First-principles data

Y2Ni2Pd (Immm) by r2SCAN => DOS at E_F 0.81 per eV per atom
BaZnSi (P63/mmc) by r2SCAN => shear modulus 34.8 GPa, Young's modulus 84.3 GPa, negative ratio of transverse to axial strain 0.21, ρ 4.75 g/cc, bulk modulus (K) 48.3 GPa, universal anisotropy 0.09